{"formula": "CH3CH* on Mo(110)", "xc": "optB88-vdW//rev-vdW-DF2", "remark": "the same calculation in rev-vdW-DF2 missed its lab check", "formation energy ΔEf with respect to gaseous CH4 and H2 [eV]": 0.84}
{"formula": "amorphous In-Ga-Zn-O (In:Ga:Zn = 2:3:1)", "case": "102 O atoms, quenched sample no. 1, free of defects", "xc": "HSE06 on r2SCAN geometries", "remark": "such values missed their lab check; a learned potential made the glass", "avg. ¹⁷O QCC magnitude (C_Q, all sites) [MHz]": 4.42, "mean oxygen-17 quadrupolar coupling magnitude C_Q for the 66 atoms with 3 metal nearest neighbours [MHz]": 5.16, "mean oxygen-17 quadrupolar coupling magnitude C_Q for the 35 atoms with 4 metal nearest neighbours [MHz]": 3.01}